Crystal & Symmetry & Functional & Result \\
\hline
zircon-type SmCrO$_{4}$ & - & DFT (PBE) & bulk modulus B$_{0}$ 118 GPa \\
Cs$_{2}$TlCuF$_{6}$ & Fm-3m, No. 225 & DFT (PBE) & average volume per atom 19 Å³ per atom \\
Li$_{4}$CrTiO$_{6}$ & C2, No. 5 & DFT (r2SCAN) & theoretical density 3.62 g/cm³; E$_{compound}$ − E$_{competing}$ phases 19 meV/atom; cohesive energy of the solid 5.18 eV/atom \\
Gd2MgTiO6 & P21/c & DFT (r2SCAN) & ΔE$_{f}$ -3.5 eV/atom \\
V$_{2}$SI$_{2}$ & P-3m1, No. 164 & r2SCAN+rVV10 & average volume per atom 24 Å³ per atom \\
RbSnI$_{3}$ & Pm-3m, No. 221 & hybrid DFT (HSE06) & calculated E$_{gap}$ 0.5 eV \\
InAlTe$_{3}$ & Cm, No. 8 & DFT (r2SCAN) & bulk modulus B$_{0}$ 15 GPa \\
MgBe$_{2}$Se$_{3}$ & Cmc2$_{1}$, No. 36 & DD-r2SCANH with spin-orbit coupling & energy by which the lowest direct gap exceeds the band gap with the DD-r2SCANH functional 0.05 eV \\